Computed values

Zr₂SnSiO₈ [I-4m2, No. 119], under biaxial strain of -1% in the (001) plane by PBE => mean electron mass 0.71 electron masses
Sn2GeSiO8 [Imm2] by r2SCAN => mean electron mass 0.27 electron masses
w-BN [P6₃mc, No. 186], +3% strain along [0001], no Poisson relaxation by PBE => mean electron mass 0.42 electron masses
WS₃ [Cmce, No. 64] by LDA => mean electron mass 0.36 electron masses
orthorhombic tridymite (SiO₂) [C222₁, No. 20] by PBEsol => mean electron mass 0.55 electron masses [expt.: SiO2 (amorphous): electron mass = 0.5 m_e (film, tunnelling effective mass, thermally grown thin oxide, Fowler-Nordheim tunnelling)]
LaSnAlTiO₆ [F-43m, No. 216], -3.6% strain applied along the [001] axis by TPSS => mean electron mass 1.34 electron masses
RbCuTiN₂ [P-4m2, No. 115], +3% strain applied along the [100] axis by PBE => mean electron mass 0.41 electron masses
KTaO3 [R-3] by LDA => mean electron mass 3.02 electron masses [expt.: KTaO3 (phase not stated): electron mass = 0.8 m_e (n-type, slightly oxygen-deficient, from transport, transport measurements)]
Sc₂In₃AlN₆ [Pm, No. 6], +2% strain applied along the [100] axis by r2SCAN => mean electron mass 0.33 electron masses
AuCl, freestanding sheet, biaxial in-plane strain ε = -0.5% by SCAN (remark: doubtful: the differences between the cells may be largely numerical noise or rounding) => mean electron mass 3.00 electron masses
InB₂AlP₄ [Amm2, No. 38], +2% strain applied along the [001] axis by r2SCAN => mean electron mass 0.49 electron masses
2H-SiC [P6₃mc, No. 186], -1.5% strain applied along the [11-20] axis by WC => mean electron mass 0.35 electron masses [expt.: unstrained SiC (α, P63mc): electron mass = 0.6 m_e (averaged effective mass)]
WMoSe₂Te₂ [P-6m2, No. 187], under biaxial strain of -0.75% in the (0001) plane by rSCAN => mean electron mass 0.67 electron masses
Sr₂AlNbO₆ [P4/mmm, No. 123], under biaxial strain of -3% in the (100) plane by r2SCAN (remark: doubtful) => mean electron mass 0.43 electron masses
Mg₂HfGeO₆ [R3, No. 146] by LDA => mean electron mass 0.49 electron masses
θ-Al2O3 [C2/m], -1% biaxial strain in the (001) plane by PBE+D3 => mean electron mass 0.39 electron masses
Sc₂ZrN₂S₂ [P-6m2, No. 187] by RPBE => mean electron mass 0.86 electron masses
wurtzite-stannite MgCu₂SiSe₄, -3% strain applied along the [100] axis by PBEsol => mean electron mass 0.12 electron masses
AgGaSeTe [Cc, No. 9], (001)-plane biaxial strain: +2.4%, cell clamped out of plane by GLLB-SC => mean electron mass 0.06 electron masses
SnSi5C6 [C2] by GLLB-SC => mean electron mass 0.31 electron masses
WMo3Te8 [Pmm2] by rev-vdW-DF2 (remark: doubtful) => mean electron mass 0.48 electron masses
Ga₂AlAs₃ [Imm2, No. 44], +1.6% strain along [010], no Poisson relaxation by PBE => mean electron mass 0.04 electron masses
Sr₂ZrSnO₆ [P4/m, No. 83], under biaxial strain of +1% in the (110) plane by PBE => mean electron mass 0.45 electron masses
MoSSe [P-6m2, No. 187], under biaxial strain of -1.5% in the (0001) plane by PBE+D3(BJ) => mean electron mass 0.50 electron masses